First-principles data

## Co2OsSi4 (I41/a)
r2SCAN results
shear modulus: 122 GPa
Young's modulus: 306 GPa

## Au₂InSb (gold indium antimonide) (#6)
r2SCAN results
shear modulus: 21 GPa
Young's modulus: 58 GPa

## Ti₂V₄C₅ (titanium vanadium carbide) (#12)
r2SCAN results
shear modulus: 177 GPa
Young's modulus: 426 GPa

## BaAu2O2 (I41/amd)
r2SCAN results
shear modulus: 17 GPa
Young's modulus: 47 GPa

## Cu₈Al intermetallic (#139)
r2SCAN results
shear modulus: 56 GPa
Young's modulus: 150 GPa

## B₂CdO₆Pb (#148)
r²SCAN+rVV10 results
shear modulus: 54 GPa
Young's modulus: 143 GPa

## MnBe intermetallic (#221)
PBEsol results
shear modulus: 100 GPa
Young's modulus: 250 GPa

## Nb₂MoSe (niobium molybdenum selenide) (#99)
r2SCAN results
shear modulus: 42 GPa
Young's modulus: 105 GPa

## CsAlSn₄Ge (cesium aluminum tin germanide) (#43)
r2SCAN results
shear modulus: 16 GPa
Young's modulus: 42 GPa

## Mg₂Al₇O (magnesium aluminum oxide) (#166)
r2SCAN results
shear modulus: 53 GPa
Young's modulus: 132 GPa

## HfZr₂Se₆ (hafnium zirconium selenide) (#162)
r²SCAN+rVV10 results
shear modulus: 24 GPa
Young's modulus: 59 GPa

## BaTa4O6 (P4/mmm)
r2SCAN results
shear modulus: 136 GPa
Young's modulus: 338 GPa